First-principles data

compound	symmetry	system	theory	mean outward relaxation of the nearest neighbours around the defect [Å]	largest host-atom relaxation distance [Å]
NaAlSe₂	C2/m	Na_Al⁰, simulation box of 48 atoms	DFT (r2SCAN)	0.380	1.372
HfTiP	P31m	Va_Ti⁰, simulation box of 27 atoms	DFT (r2SCAN)	-0.034	0.188
MgPt₂Zn₂Ga₂	R3̄m	Mg_Ga⁰, simulation box of 28 atoms	DFT (r2SCAN)	0.062	0.223
TaW₃S₂Se₆	Pmm2	W_S⁰, simulation box of 24 atoms	r2SCAN+rVV10	0.017	0.191
NbWMo₂Si₈	P4/mmm	Va_Si⁰ (next to 4 Mo, 1 Nb and 5 Si), simulation box of 48 atoms	DFT (r2SCAN)	0.005	0.112
Ti₂Ru₃Ga	P4/mmm	Va_Ti⁰, simulation box of 24 atoms	DFT (r2SCAN)	-0.020	0.068
Fr3TeSe	P3	neutral Fr vacancy (site 2 of 2), 30-atom cell	DFT (r2SCAN)	-0.045	0.273
C6NH6Br3	P21/m	neutral H vacancy (site 3 of 5), 32-atom cell	r2SCAN+D3(BJ)	0.078	0.085
MgPbSSe	P2/m	Va_S⁰, simulation box of 32 atoms	DFT (r2SCAN)	0.061	0.381
CdHgZn₂S₄	P4̄2m	Hg_Zn⁰, simulation box of 32 atoms	DFT (r2SCAN)	0.196	0.196
YTaAl	P4/nmm	neutral Y vacancy, 24-atom cell	DFT (r2SCAN)	-0.161	0.162
ordered Ag₃In₀.₅Al₀.₅	P4/mmm	Va_Al⁰, simulation box of 32 atoms	DFT (r2SCAN)	-0.005	0.087
Sc₆Ru₅Fe	Immm	Sc_Ru⁰ (site 2 of 3), simulation box of 24 atoms	DFT (PBEsol)	0.032	0.206
Zr₂TiMo₃N₆	P312	Va_Zr⁰ (site 2 of 2), simulation box of 36 atoms	DFT (r2SCAN)	0.041	0.205
Sr₂Al₇Si	P4̄m2	Va_Al⁰ (site 4 of 5), simulation box of 40 atoms	DFT (r2SCAN)	-0.318	0.626
Mg2Cd4SeTe5	Pmm2	neutral Te vacancy (site 2 of 5), 24-atom cell	DFT (r2SCAN)	-0.248	1.249
SrCuCrS₃	P2₁/m	Va_Sr⁰, simulation box of 24 atoms	DFT (r2SCAN)	0.003	0.145
ScIn₄GaN₆	P3	Va_In⁰ (site 1 of 2), simulation box of 36 atoms	hybrid DFT (HSE06)	0.183	0.278
Ti₃NbC₂N₂	Pm	Nb_Ti⁰ (site 2 of 4), simulation box of 32 atoms	DFT (r2SCAN)	0.036	0.043
Sc5ZrIn4	P4/mmm	neutral In-on-Zr antisite, 40-atom cell	DFT (r2SCAN)	-0.038	0.082
W₂Mo₂Ir₃Pt	Pmm2	Pt_Mo⁰, simulation box of 32 atoms	DFT (r2SCAN)	0.007	0.040
AuCu₅	P6̄2m	Va_Cu⁰ (next to 2 Au and 10 Cu), simulation box of 36 atoms	DFT (r2SCAN)	-0.020	0.081
Ga4Al3As7	R3	neutral Ga vacancy (site 1 of 2), 56-atom cell	DFT (r2SCAN)	-0.187	0.196
YScRhPt	P4mm	Y_Sc⁰, simulation box of 32 atoms	DFT (r2SCAN)	0.074	0.087